[transition-state theory on ωB97M-V//r2SCAN+rVV10] methylated a-SiO2 representing SiOCH, with surface densities of 2.8 nm⁻² for Si-CH3 and 1.4 nm⁻² for OH, ethanethiol adsorbed, 10 Pa gas pressure, 1.45 nm² cell (remark: not checked against measurements; one patch of a glass that a learned potential made; the slab may have a lower form): log10(equilibrium coverage) of the molecularly adsorbed species at 250 °C, as a fraction of sites and with reactions neglected = -6.6
[transition-state theory on r2SCAN+rVV10] amorphous Si3N4, surface groups: 4.3 NH2/nm² + 4.3 NH/nm², acetylacetone (enol) adsorbed, 10 Pa gas pressure, 1.16 nm² cell (remark: not checked against measurements; one patch of a glass that a learned potential made; the slab has a lower form): log10(equilibrium coverage) of the molecularly adsorbed species at 250 °C, as a fraction of sites and with reactions neglected = -7.2